cubic Nb3W [Pm-3n]
functional: r²SCAN
density ρ: 10.81 g cm⁻³
formation energy with respect to competing phases: 97 meV per atom
cohesive energy: 6.74 eV per atom
electronic DOS g(EF): 1.27 per eV per atom

orthorhombic CaAl2Se4 [Cccm]
functional: r2SCAN+rVV10
density ρ: 3.90 g cm⁻³
formation energy with respect to competing phases: 6 meV per atom
cohesive energy: 4.32 eV per atom

rhombohedral ScSiSe3 [R-3]
functional: r2SCAN+rVV10
density ρ: 4.24 g cm⁻³
formation energy with respect to competing phases: -1 meV per atom
cohesive energy: 4.64 eV per atom

cubic Si3PH6 [I213]
functional: r²SCAN
density ρ: 0.45 g cm⁻³
formation energy with respect to competing phases: 32 meV per atom
cohesive energy: 3.15 eV per atom